DFT results

At the r2SCAN level, FeMnRb2C6N6 (Fm-3m, no. 225) ([111] axis strained uniaxially by -1%) (remark: doubtful: the cells may be in different spin or electronic states, so their differences needn't come from the stated change) shows a V/N of 16 Å^3/atom.
According to r2SCAN, In2PdNi2 (P3m1, no. 156) has a V/N of 16 Å^3/atom.
According to r2SCAN, CaGeTe2 (Imma, no. 74) has a V/N of 30 Å^3/atom.
According to MACE-MPA-0 (machine-learned potential), NiPdRh4 (Amm2, no. 38) has a V/N of 14 Å^3/atom.